| Formula | Symmetry | System | Functional | Remark | Result | experiment |
|---|---|---|---|---|---|---|
| PdCo3SiGe3 | Cm, #8 | - | MACE-MPA-0 (machine-learned potential) | without LO-TO splitting | highest Γ-point phonon frequency 397 cm⁻¹ | - |
| CrPd6Au2 | C2/m, #12 | - | MACE-MPA-0 (machine-learned potential) | not the ground state | bulk modulus K 146 GPa | - |
| Ni2CoTaO6 | R3 | - | DFT (r2SCAN) | - | maximum spin magnetic moment on a single atom 2.880 μB | - |
| TiRh4Zn2Ge | P4/mmm, #123 | - | r²SCAN+SOC | doubtful: it includes the strain energy of another functional's geometry | formation energy per atom -0.71 eV atom⁻¹ | - |
| YCoGa5 | P4/mmm, #123 | on the lattice of UCoGa5 | DFT (PBEsol) | - | DOS within ~0.2 eV of E_F 0.269 states/eV per atom | - |
| NaFe2Sb2 | I4/mmm, #139 | - | DFT (PBEsol) | - | atomic volume 20.5 Å³ per atom | - |
| SnGe3O8 | C2/m, #12 | +1% uniaxial strain along [100] | HSE06@PBE | - | calculated smallest direct gap 3.112 eV | - |
| InS | P6_3/mmc, #194 | at 8 GPa | r²SCAN+D3(BJ) | doubtful | effective mass of electrons 0.47 m_e | InS (orthorhombic, Pnnm) at ambient pressure: electron mass = 0.4 m_e |
| HgInTeI | P3m1 | +1.6% biaxial strain in the (0001) plane | MGGAC | - | effective mass of electrons 0.19 m_e | - |
| HfFe4Co | F-43m, #216 | - | DFT (PBEsol) | - | elastic stiffness coefficient c44 103.0 GPa; maximum spin magnetic moment on a single atom 1.805 μB; Hill-averaged Poisson ratio 0.290; longitudinal sound speed in the polycrystalline material 5.410 km/s; polycrystalline transverse sound velocity 2.941 km/s; Debye temperature Θ_D from the average sound velocity 423.3 K | - |
| Ti5Co6Cu | Immm, #71 | +3% uniaxial strain along [001] | vdW-DF-C09 | - | calculated VBM–CBM gap 0.00 eV | - |
| CaFeAgSi2 | I-4m2, #119 | - | PET-OMat-S (machine-learned potential) | not the ground state | Voigt–Reuss–Hill shear modulus 46.52 GPa; modulus of elasticity (Hill average) 118.3 GPa; elastic stiffness coefficient c11 139.8 GPa; elastic stiffness coefficient c12 46.37 GPa; elastic stiffness coefficient c13 64.78 GPa; elastic stiffness coefficient c33 148.9 GPa | - |